Simulation summary

1. NCO⁻ + Y(NCO)2 fragmentation channel in DEA to gaseous Y(NCO)3: ωB97M-V//ωB97X-D3(BJ) (remark: not checked against measurements) thermochemical onset at 0 K 1.84 eV
2. gas-phase ion-pair formation e⁻ + Sn(NMe2)2 → Sn(NMe2)⁻ + NMe2⁺ (rearranged) + e⁻: PBE0-D3(BJ)//ωB97X-D3(BJ) (remark: not checked against measurements) thermochemical onset at 0 K 7.59 eV
3. electron-attachment-induced CO loss from gas-phase Fe(CO)3(PF3) giving Fe(CO)2(PF3)⁻: PBE0-D3(BJ)//ωB97X-D3(BJ) (remark: not checked against measurements; the double hybrid and the other functionals disagree; a ground state's spin is unsure) thermochemical onset at 0 K -0.19 eV
4. the gas-phase dissociative electron attachment e⁻ + GeCl2(NHMe2) → GeCl(NHMe2) + Cl⁻: CCSD(T)//ωB97X-D3(BJ) (remark: not checked against measurements) thermochemical onset at 0 K 0.64 eV
5. NH2⁻ + Mn(CO)3 fragmentation channel in DEA to gaseous Mn(NH2)(CO)3: CCSD(T)//ωB97X-D3(BJ) (remark: not checked against measurements; some of this molecule's thresholds have a large triples correction; spin-contaminated) thermochemical onset at 0 K 3.10 eV
6. gas-phase ion-pair formation e⁻ + Si(OMe)3(Me-amd) → Si(OMe)3⁺ + Me-amd⁻ + e⁻, Me-amd: N,N'-dimethylacetamidinato: B2GP-PLYP-D3(BJ)//ωB97X-D3(BJ) (remark: not checked against measurements) thermochemical onset at 0 K 8.70 eV
7. gas-phase dissociative electron attachment e⁻ + BPhCl2 → BPhCl + Cl⁻: ωB97M-V//ωB97X-D3(BJ) (remark: not checked against measurements) thermochemical onset at 0 K 1.75 eV
8. gas-phase dissociative ionization e⁻ + W(CO)4(PMe3) → W(CO)4⁺ + PMe3 + 2 e⁻: PBE0-D3(BJ)//ωB97X-D3(BJ) (remark: not checked against measurements) thermochemical onset at 0 K 10.52 eV
9. gas-phase dissociative electron attachment e⁻ + V(NtBu)H3 → VH3⁻ + NtBu: r2SCAN-D4//ωB97X-D3(BJ) (remark: not checked against measurements; the double hybrid and the other functionals disagree) thermochemical onset at 0 K 3.04 eV
10. gas-phase dissociative electron attachment e⁻ + S(OH)(OtBu) → S(OH)⁻ + OtBu: PBE0-D3(BJ)//ωB97X-D3(BJ) (remark: not checked against measurements) thermochemical onset at 0 K 1.22 eV
11. gas-phase dissociative ionization e⁻ + Mo(vtms)(CO)4 → Mo(vtms)(CO)3⁺ + CO + 2 e⁻, vtms: vinyltrimethylsilane: PBE0-D3(BJ)//ωB97X-D3(BJ) (remark: not checked against measurements; a structure keeps a stray imaginary mode) thermochemical onset at 0 K 8.52 eV
12. the gas-phase dissociative ionization e⁻ + Ni(vtms)(CO)3 → Ni(vtms)(CO)2⁺ + CO + 2 e⁻, vtms: vinyltrimethylsilane: r2SCAN-D4//ωB97X-D3(BJ) (remark: not checked against measurements; the double hybrid and the other functionals disagree) thermochemical onset at 0 K 8.89 eV
13. gas-phase dissociative ionization e⁻ + MoO2(NH2)(iPr-amd) → MoO2(NH2)⁺ + iPr-amd + 2 e⁻, iPr-amd: N,N'-diisopropylacetamidinato: PBE0-D3(BJ)//ωB97X-D3(BJ) (remark: not checked against measurements) thermochemical onset at 0 K 12.31 eV
14. gas-phase dissociative ionization e⁻ + AlCl2(iPr-amd) → AlCl2⁺ + iPr-amd + 2 e⁻, iPr-amd: N,N'-diisopropylacetamidinato: B2GP-PLYP-D3(BJ)//ωB97X-D3(BJ) (remark: not checked against measurements) thermochemical onset at 0 K 13.40 eV
15. the gas-phase dissociative electron attachment e⁻ + CrO2H(NMe2) → CrO2H + NMe2⁻: B2GP-PLYP-D3(BJ)//ωB97X-D3(BJ) (remark: not checked against measurements; the double hybrid and the other functionals disagree; spin-contaminated) thermochemical onset at 0 K 5.49 eV
16. the gas-phase dissociative ionization e⁻ + MnCp(CO)(CNMe) → MnCp(CNMe)⁺ + CO + 2 e⁻, CNMe: methyl isocyanide: PBE0-D3(BJ)//ωB97X-D3(BJ) (remark: not checked against measurements; a ground state's spin is unsure) thermochemical onset at 0 K 6.07 eV
17. the gas-phase ion-pair formation e⁻ + AlCl2(iPr-amd) → AlCl(iPr-amd)⁺ + Cl⁻ + e⁻, iPr-amd: N,N'-diisopropylacetamidinato: PBE0-D3(BJ)//ωB97X-D3(BJ) (remark: not checked against measurements) thermochemical onset at 0 K 7.19 eV
18. the gas-phase dissociative ionization e⁻ + AsMe2(OiPr) → AsMe(OiPr)⁺ + CH3 + 2 e⁻: PBE0-D3(BJ)//ωB97X-D3(BJ) (remark: not checked against measurements) thermochemical onset at 0 K 9.77 eV
19. the gas-phase dissociative electron attachment e⁻ + LaPhCl2 → LaCl2 + Ph⁻: CCSD(T)//ωB97X-D3(BJ) (remark: not checked against measurements) thermochemical onset at 0 K 2.33 eV
20. dissociative electron ionisation of an isolated SeCl(NiPr2) molecule into SeCl⁺, neutral NiPr2 and 2 outgoing electrons: r2SCAN-D4//ωB97X-D3(BJ) (remark: not checked against measurements) thermochemical onset at 0 K 11.42 eV
21. the gas-phase dissociative electron attachment e⁻ + GaCl2(hfac) → GaCl(hfac) + Cl⁻, hfac: hexafluoroacetylacetonato: B2GP-PLYP-D3(BJ)//ωB97X-D3(BJ) (remark: not checked against measurements) thermochemical onset at 0 K 0.88 eV
22. gas-phase dissociative electron attachment e⁻ + Si(OMe)2(OEt) → Si(OMe)(OEt) + OCH3⁻: CCSD(T)//ωB97X-D3(BJ) (remark: not checked against measurements) thermochemical onset at 0 K 1.31 eV
23. the gas-phase ion-pair formation e⁻ + VH(vinyl)3 → V(vinyl)3⁺ (rearranged) + H⁻ + e⁻: B2GP-PLYP-D3(BJ)//ωB97X-D3(BJ) (remark: not checked against measurements) thermochemical onset at 0 K 7.75 eV
24. gas-phase dissociative ionization e⁻ + Mo(CO)5(SMe2) → Mo(CO)4(SMe2)⁺ + CO + 2 e⁻: r2SCAN-D4//ωB97X-D3(BJ) (remark: not checked against measurements) thermochemical onset at 0 K 9.08 eV
25. gas-phase dissociative electron attachment e⁻ + PdCpH → PdCp⁻ (rearranged) + H: CCSD(T)//ωB97X-D3(BJ) (remark: not checked against measurements) thermochemical onset at 0 K 1.21 eV
26. gas-phase dissociative ionization e⁻ + Co(EtCp)(OH) → Co(EtCp)⁺ + OH + 2 e⁻: r2SCAN-D4//ωB97X-D3(BJ) (remark: not checked against measurements) thermochemical onset at 0 K 10.72 eV
27. gas-phase dipolar dissociation e⁻ + C2F5CH2OH → C2F5⁻ + CH2OH⁺ + e⁻, parent molecule: 2,2,3,3,3-pentafluoro-1-propanol: CCSD(T)//ωB97X-D3(BJ) (remark: not checked against measurements) thermochemical onset at 0 K 9.58 eV
28. gas-phase dissociative electron attachment e⁻ + ZrPh(OMe)3 → ZrPh(OMe)2 + OCH3⁻: r2SCAN-D4//ωB97X-D3(BJ) (remark: not checked against measurements) thermochemical onset at 0 K 3.45 eV
29. gas-phase reaction e + Co(CF3)(CO)3 → CF3⁺ + Co(CO)3 + 2e: ωB97M-V//ωB97X-D3(BJ) (remark: not checked against measurements; the double hybrid and the other functionals disagree; a ground state's spin is unsure) thermochemical onset at 0 K 10.99 eV
30. gas-phase dissociative ionization e⁻ + Ni(OH)(dmamp) → Ni(OH)⁺ + dmamp + 2 e⁻, dmamp: 1-dimethylamino-2-methyl-2-propoxo: r2SCAN-D4//ωB97X-D3(BJ) (remark: not checked against measurements) thermochemical onset at 0 K 12.76 eV
31. gas-phase dissociative ionization e⁻ + CoCp(CO)(SMe2) → Co(CO)(SMe2)⁺ + Cp + 2 e⁻: ωB97M-V//ωB97X-D3(BJ) (remark: not checked against measurements; a ground state's spin is unsure) thermochemical onset at 0 K 8.68 eV
32. the gas-phase ion-pair formation e⁻ + La(NHMe)3 → La(NHMe)2⁺ (rearranged) + NHMe⁻ + e⁻: CCSD(T)//ωB97X-D3(BJ) (remark: not checked against measurements) thermochemical onset at 0 K 7.90 eV